Calculations on the (100) face of W5Nb4 (space group I4/mmm, #139) (t_film = 4.8 Å) with r²SCAN+D3(BJ)-ATM yield a calculated energy band gap of 0.00 eV.
With LDA, we obtain for the (110) surface of Fe4Co5 (space group I4/mmm) (11.9 Å film) a calculated energy band gap of 0.00 eV.
With SevenNet-l3i5 (machine-learned potential), we obtain for CoNiCu4 (space group R-3m) a volume of 13.5 A^3/atom.
Calculations on a neutral palladium-on-silver antisite defect (Pd_Ag) in Ag2Pd5Zr (space group I4/mmm, #139) (pure-element reservoirs, 32-atom supercell) with SG4 (remark: doubtful: it includes the strain energy of another functional's geometry) yield a defect formation energy of -0.05 eV.
Calculations on tin at the zinc position (Sn_Zn) in perovskite zinc metagermanate (space group Pnma, #62) (1 out of 8) with PBEsol+D3(BJ) (remark: doubtful: it includes the strain energy of another functional's geometry) yield an energy of substitution of 2.40 eV.
Calculations on the (10-10) surface of YGa3Al2 (space group P-3m1) (15.7 Å film) with r²SCAN+SOC yield a calculated energy band gap of 0.00 eV.
Calculations on Hf6FeCo2N6 (space group Fmmm) with PBEsol+DMFT yield a maximum long-time d-shell magnetic moment in the paramagnetic phase of 0.437 μ_B, a largest equal-time local magnetic moment of any d shell of 1.572 μ_B and a mass enhancement factor of 1.875.
Calculations on the (001) face of NiCoSi2 (space group P21, #4) (t_film = 8.8 Å) with vdW-DF2 yield a density of states N(E) averaged over approximately EF ± 0.2 eV of 0.494 states/eV per atom.
Calculations on the (001) surface of Ni3P (space group Cmcm) (6.6 Å film) with HISS yield a vacuum work function of 4.02 eV.
With r2SCAN, we obtain for As substituting for O in GdVO4 (space group I41/amd) (1 in 24) an energy of substitution of 7.18 eV.
Calculations on the (110) surface of MnPdGa2 (space group P4/mmm) (5.9 Å film) with HSE12s yield a total magnetic moment per atom of 1.06 μB per atom.
Calculations on the (010) face of InHBr (space group C2/m, #12) (t_film = 13.1 Å) with HSE06 yield an IP of 5.78 eV.
Calculations on the (10-10) face of Sn6InCu3Au2 (space group P-3m1, #164) (t_film = 3.7 Å) with r2SCAN (remark: doubtful) yield a density of states N(E) averaged over approximately EF ± 0.2 eV of 0.402 states/eV per atom.
Calculations on a neutral cobalt interstitial (Co_i) in B1 indium nitride (pure-element reservoirs, 32-atom supercell) with PBEsol yield a defect formation energy of 3.81 eV.
Calculations on zinc at the tellurium position (Zn_Te) (6-fold site) in Te4O9 (space group R-3, #148) (1 out of 8) with r²SCAN+D3(BJ) yield a unit-cell parameter a of 9.359 Å, a c of 13.93 Å, an average distance from the impurity site to the 6 nearest atoms of 2.007 Å and a relative change in mean atomic volume of -2.915 %.
Calculations on VNbTi2O8 (space group Imm2, #44) with HSE06 yield a calculated energy band gap of 2.00 eV.